Calculated properties

monoclinic Tl₃Na₂RbCl₆ (C2/m) / r2SCAN+rVV10 / electron DOS mass mde: 2.1 m_e / Nc at 300 K: 7.7e+19 per cm³ / energy separation between the two lowest conduction bands: 0.25 eV / valence-band hole effective mass: 2.3 m_e / density of states effective mass of holes: 2.4 m_e / hole effective density of states (Nv) at 300 K: 9.4e+19 per cm³
orthorhombic Ga₃PtSc₂YGe₂ (Amm2) / DFT (r2SCAN) / elastic stiffness C11: 190 GPa / elastic stiffness C12: 67.7 GPa / elastic stiffness C13: 70.7 GPa / elastic stiffness C22: 119 GPa / elastic stiffness C23: 82.9 GPa / elastic stiffness C33: 149 GPa
La2Fe2Ga2C (C2/m) / DFT (r2SCAN) / V/N: 19.3 A^3/atom
RbKCoBr4 (P21/m) / r2SCAN+U+rVV10 / average atomic basin volume of rubidium from Bader analysis: 29.1 Å³ / average atomic basin volume of potassium from Bader analysis: 21.8 Å³ / average atomic basin volume of cobalt from Bader analysis: 13.7 Å³ / average atomic basin volume of bromine from Bader analysis: 41.6 Å³
Ca2MgPt2Ge3 (Cm) / DFT (r2SCAN) / average atomic basin volume of calcium from Bader analysis: 13.5 Å³ / average atomic basin volume of magnesium from Bader analysis: 7.1 Å³ / average atomic basin volume of platinum from Bader analysis: 28.0 Å³ / average atomic basin volume of germanium from Bader analysis: 21.8 Å³
cubic CoMoTiHf (F4̄3m) / DFT (r2SCAN) / density of states at the Fermi level with spin-orbit coupling: 0.69 per eV per atom
rhombohedral AcTlI (R3̄m) / r2SCAN+rVV10 / thallium 6s occupation number per atom: 1.2 / barycentre of the filled part of the Tl 6s band referenced to the valence band edge Ev: -6.74 eV / thallium 6p occupation number per atom: 2.1 / actinium 6d occupation number per atom: 2.0 / actinium 5f occupation number per atom: 0.3 / barycentre of the filled part of the Ac 5f band referenced to the valence band edge Ev: -3.09 eV
Li4Yb3Ge2N6 (C2/m) / hybrid DFT (HSE06) / theoretical direct band gap: 1.65 eV / theoretical band gap including spin-orbit coupling: 1.14 eV / theoretical minimum direct band gap with spin-orbit coupling: 1.14 eV
tetragonal Sn₄AlMg₃Sr₂ (P4̄m2) / DFT (r2SCAN) / aluminum 3p occupation number per atom: 2.2 / centroid of the occupied Al 3p PDOS (EF = 0): -3.95 eV / tin 5s occupation number per atom: 1.6 / centroid of the occupied Sn 5s PDOS (EF = 0): -7.61 eV / tin 5p occupation number per atom: 3.8 / centroid of the occupied Sn 5p PDOS (EF = 0): -2.58 eV
orthorhombic Mg₁₀LaBa (Pmmm) / DFT (r2SCAN) / real part of the dielectric function at 633 nm: -12 / imaginary part of the dielectric constant at a wavelength of 633 nm: 17
hexagonal Al₃Zr₅N (P6₃/mcm) / DFT (r2SCAN) / dNN(Zr–N): 2.31 angstrom / shortest Zr–Zr distance: 2.82 angstrom / dNN(Zr–Al): 2.88 angstrom
triclinic C₁₆H₁₅N₃O₅ (P1̄) / r2SCAN+rVV10 / E(VB) − E(VB−1): 0.06 eV